[PBEsol] tetragonal perovskite KMnF3 (space group I4/mcm), Ga on the Mn site, 1/8 substitution: net spin moment of the cell = 4 μB, largest spin moment on one atom = 4.269 μB